product complex of the gas-phase abstraction Cu(iPr-amd) + O → Cu(CH3CH(CH3)NC(CH3)NC(CH3)CH3) + OH, triplet; iPr-amd: N,N'-diisopropylacetamidinate | ωB97X-D3(BJ) | C-H bond length (bond that breaks during the reaction) 4.59 Å | C-H MBO (bond broken on reaction) 0.00 | d(O–H) for the bond formed by the reaction 0.96 Å | MBO(O–H) for the bond formed during the reaction 0.95
amorphous ternary oxide containing indium and zinc in a mole ratio of 2 to 1, In atom (bonded to 6 O; 3.04 Å from the defect) at an O vacancy holding one H (charge -1; as H on metal; the missing O was bonded to 3 In; nearest metals In at 1.8 Å, In at 2.1 Å, In at 2.7 Å, In at 3.5 Å and In at 3.6 Å) | r²SCAN (remark: such values missed their lab check, which had only other elements; a learned potential made the glass; it may ionize in a larger cell; metals trap two of the electrons, and in HSE06 such forms are almost never as stable as charge +1) | ¹¹⁵In C_Q -243 MHz | asymmetry ηQ of the quadrupole coupling tensor 0.55